Simulation summary

Within r²SCAN, the (100) surface of RuGa3 (P42/mnm) (ending in half a plane of Ga over RuGa2) is found to have a work function of 4.7 eV. Ru2SrO6(0001) (P-31m, no. 162) (outermost layer a half-occupied layer of Sr, subsurface 3 O) was studied in r²SCAN, where its moment within spheres of topmost atoms (Ru) equals 1.34 μB.